Ru(CH2C(CH)CH2) adsorbed on Ru/Si-terminated CsCl-type RuSi(110) was studied in rev-vdW-DF2 (remark: this method missed its lab check), where its formation energy (reference species: Ru(s), CH4(g), H2(g)) equals 4.96 eV.

Cp adsorbed on Mo/N-terminated β-Mo2N(001) was studied in rev-vdW-DF2 (remark: this method missed its lab check), where its formation energy referenced to gas-phase CH4 and H2 equals 3.85 eV.

Mo* on Mo(110) in the presence of 10.7 preadsorbed F* per nm² (simulation cell of 1.12 nm² in the surface plane) was studied in RPBE//rev-vdW-DF2 (remark: the same calculation in rev-vdW-DF2 missed its lab check on clean surfaces; the layer rearranges into a higher form than its reference, and a lower one may exist; the layer has a lower arrangement that the search missed), where its formation energy against Mo(s) equals 1.42 eV and its weakening of adsorption relative to the clean surface (positive if weaker) equals 0.42 eV.

Within rev-vdW-DF2, Si-terminated IrSi(011) slab (axes b < a < c) carrying adsorbed CH3CH (remark: this method missed its lab check) is found to have a formation energy referenced to gas-phase CH4 and H2 of 1.23 eV.

Within DFT-HSE06, interstitial F in amorphous In-Ga-Zn-O with an In:Ga:Zn atomic ratio of 2:3:1 (fluoride site in the -1 state, F–cation distances 2.08 Å (Ga) and 2.12 Å (In), EF at the CB edge, ref. ½F2) (remark: a learned potential made the glass; not checked against measurements; one site in one model) is found to have a defect formation energy, q = -1 of -3.50 eV.

atomic Si adsorbed on Si-terminated tetragonal MoSi2(112) precovered with 7.3 Si per nm² (simulation cell of 1.24 nm² in the surface plane) was studied in rev-vdW-DF2 (remark: this method missed its lab check on clean surfaces; the surface itself rearranges; the layer rearranges into a lower form than its reference; the search may have missed a lower arrangement of the layer), where its formation energy referenced to gas-phase SiH4 and H2 equals 0.30 eV and its weakening of adsorption relative to the clean surface (positive if weaker) equals 0.48 eV.

Cl interstitial in amorphous In-Ga-O (In:Ga = 3:1) (at a site where it rests at charge -1 as a chloride ion, with Cl bonded to In at 2.58 Å, In at 2.63 Å, In at 2.69 Å, In at 2.95 Å, Fermi level at the conduction band minimum, against ½Cl2) was studied in HISS (remark: a learned potential made the glass; not checked against measurements; one site in one model; includes a lasting rearrangement of the glass), where its defect formation energy, q = -1 equals -0.67 eV.

Ir(111) with adsorbed BC was studied in r2SCAN+rVV10//rev-vdW-DF2 (remark: the same calculation in rev-vdW-DF2 missed its lab check), where its formation energy taking BH3(g), CH4(g) and H2(g) as reference states equals 0.23 eV.

Within RPBE//rev-vdW-DF2, Ti(N(CH3)2)Cp adsorbed on Si/Ti-terminated C54-TiSi2(131) (axes a < b < c) (remark: the same calculation in rev-vdW-DF2 missed its lab check) is found to have an E_f (vs. Ti(s), CH4(g), NH3(g), H2(g)) of 5.90 eV.

an interstitial O2 molecule in amorphous InGaZnO4 (cooled at 270 K/ps) (at a site beside a void where it rests at charge 0 as a triplet O2 molecule, with O bonded to no metal, and O bonded to no metal, Fermi level at the conduction band minimum, against O2 gas) was studied in HISS (remark: a learned potential made the glass; not checked against measurements, and a related check on crystals missed; without dispersion; one site in one model; includes a lasting rearrangement of the glass), where its defect formation energy, q = -1 equals -0.90 eV and its defect formation energy, q = -2 equals -2.29 eV.

Within DFT-r2SCAN, a peroxo species hosting self-trapped holes (charge state +2) in the amorphous phase of In2O3 (location: within a few Å of O (VBM site), original bonds: In 2.06 Å, In 2.10 Å, In 2.12 Å, Fermi level: CBM, reference: defect-free film) (remark: a learned potential made the glass; not checked against measurements, and a related check on crystals missed; one site in one model; includes a lasting rearrangement of the glass; the holes would rather be in the valence band) is found to have a defect formation energy, q = +2 of 1.81 eV.

Within r2SCAN+rVV10//rev-vdW-DF2, W(110) with adsorbed BO (remark: the same calculation in rev-vdW-DF2 missed its lab check) is found to have a formation energy taking BH3(g), H2O(g) and H2(g) as reference states of -2.82 eV.